1. Si(100)-(2×1), with one Br on each dimer atom, etch step (*Si)2SiBr2 + Br(g) → (*Si)SiBr3 + *Si• (Br• breaking the Si-Si back bond; once the site has reacted with 1 Br2), 1.18 nm² cell: r2SCAN+rVV10 (remark: includes the strain of a crowded layer; its electronic state is in doubt; one ligand starts as a bridge to another atom; other bonds change too; without the halogen atom's spin-orbit coupling) ΔZPE of adsorption before reaction 0.01 eV
2. α-AlF3(01-12), six-coordinated site, ligand transfer F* + SiCl4 → Cl* + SiFCl3, which hands Cl to a top Al atom (originally bonded to 6 F), in-plane supercell area: 1.92 nm2: r2SCAN+rVV10 ΔZPE of adsorption before reaction 0.03 eV, zero-point correction to ΔEr, non-interacting reactants to non-interacting products 0.00 eV
3. bare (-111) surface of monoclinic ZrO2, etch step PF3(g) → F (on 1 Zr) + PF2 (on 1 O and 2 Zr) (PF3 breaking its P-F bond), lateral cell size: 1.33 nm²: r2SCAN+rVV10 (remark: the path starts from an adduct) ΔZPE for reactant adsorption 0.04 eV
4. stepped 4H-SiC(0001) surface with bilayer steps, H-terminated except at the reaction site, reaction SiCl3CH3(g) → SiCl2CH3* + Cl* (dissociative adsorption) at two neighbouring atoms of a step's edge (bare C and bare C), 2.62 nm² simulation cell: r2SCAN+rVV10 zero-point correction to E_ads before reaction 0.01 eV, zero-point vibrational contribution to the energy of reaction, with the separated reactants as the zero of energy and the product as the final state 0.08 eV
5. α-cristobalite SiO2(101) surface with a single-silanol density of 4.9 nm⁻², reaction O-SiMe2(NMe2)* + H → O-SiMe2* + HNMe2 (ligand's removal by a hydrogen atom; following O-H* + SiMe2(NMe2)2 → O-SiMe2(NMe2)* + HNMe2; the grafted Si is bonded to one O of the surface), 1.63 nm² simulation cell: r2SCAN+rVV10 zero-point correction to E_ads before reaction 0.03 eV, change in the reaction energy on including ZPE, for separated reactants going to separated products 0.20 eV
6. clean α-Al2O3(0001), ligand transfer O* + Hacac → O-H* + acac*, which hands acac to a top Al atom (originally bonded to 3 O), in-plane supercell area: 1.37 nm2: r2SCAN+rVV10 ΔZPE of adsorption before reaction 0.03 eV, difference in zero-point vibrational energy between the product and the separated reactants 0.04 eV
7. diamond(111), with one H on each top C atom, reaction C-H* + Hf(NMe2)4 → C-Hf(NMe2)3* + HNMe2 (ligand exchange on a hydrogen-ended surface), 0.88 nm² cell: r2SCAN+rVV10 (remark: crowded by its periodic images) zero-point correction to E_ads before reaction 0.01 eV
8. clean GaN(10-10) surface, etch step PF3(g) → F (on 1 Ga) + PF2 (on 1 Ga and 1 N) (PF3 breaking its P-F bond), lateral cell size: 0.99 nm²: r2SCAN+rVV10 (remark: the path starts from an adduct) ΔZPE for reactant adsorption 0.05 eV
9. hydroxylated wurtzite ZnO(0001) with 5.6 bridging OH/nm², reaction O-H* + AlCl3 → O-AlCl2* + HCl (first ligand exchange), 1.08 nm² simulation cell: r2SCAN+rVV10 (remark: a more strongly bound state lies off this path; the polar slab has an unscreened field) zero-point correction to E_ads before reaction 0.10 eV
10. amorphous HfO2 with 6.7 OH/nm², reaction O-H* + Ti(OiPr)4 → O-Ti(OiPr)3* + iPrOH (first ligand exchange), 1.19 nm² simulation cell: r2SCAN+rVV10 (remark: one patch of a glass that a learned potential made) zero-point correction to E_ads before reaction 0.01 eV, change in the reaction energy on including ZPE, for separated reactants going to separated products 0.04 eV
11. H/AlN(0001), with the reaction site excluded from the H coverage, reaction H2(g) + C2H5* → H* + C2H6(g) (exchange with a surface group; the molecule's H atom bonds to the surface group's C atom, and the rest of the molecule stays on the surface) at a surface Al atom, 0.75 ML H coverage, H on an adjacent Al, 1.00 nm² surface cell: r2SCAN+rVV10 zero-point correction to E_ads before reaction 0.11 eV, change in the reaction energy on including ZPE, for separated reactants going to separated products 0.19 eV
12. 2×1-reconstructed clean Ge(001) surface at −1.5% biaxial in-plane strain, reaction SiH2Cl2(g) → SiH2Cl* + Cl* (dissociative adsorption; the two halves go to facing atoms of two dimer rows) at whichever two nearby dimer atoms give the lowest path (bare Ge and bare Ge), 2.48 nm² simulation cell: r2SCAN+rVV10 zero-point correction to E_ads before reaction 0.01 eV, zero-point vibrational contribution to the energy of reaction, with the separated reactants as the zero of energy and the product as the final state 0.01 eV
13. Ru(0001), with a quarter layer of O in hcp hollows (2×2), etch step *Ru + *OH + HBr(g) → *Ru-Br + H2O(g) (HBr turning OH into H2O; once the site has reacted with 1 HBr), 1.01 nm² cell: r2SCAN+rVV10 (remark: the reference surface relaxed to a lower form) ΔZPE of adsorption before reaction 0.04 eV
14. β-Si3N4(0001) surface without terminating groups, etch step *Si + *NH2 + HF(g) → *Si-F + NH3(g) (HF turning NH2 into NH3; once the site has reacted with 2 HF), lateral cell size: 1.50 nm²: r2SCAN+rVV10 (remark: the surface is metastable, as it has a lower form) ΔZPE for reactant adsorption 0.07 eV
15. clean InN(10-10), reaction Al(CH3)3(g) → Al(CH3)2* + CH3* (dissociative adsorption; Al(CH3)2 goes to the N atom and CH3 to the In atom) at two bonded surface atoms (bare In and bare N), 1.61 nm² cell: r2SCAN+rVV10 zero-point correction to E_ads before reaction 0.03 eV, zero-point vibrational contribution to the energy of reaction, with the separated reactants as the zero of energy and the product as the final state 0.06 eV
16. hydroxylated β-Ga2O3(010), with 5.8 terminal OH and 5.8 bridging OH per nm², reaction OH* + MeSO3H → O3SMe* + H2O (surface group's replacement), 1.37 nm² cell: r2SCAN+rVV10 zero-point correction to E_ads before reaction 0.03 eV, change in the reaction energy on including ZPE, for separated reactants going to separated products -0.06 eV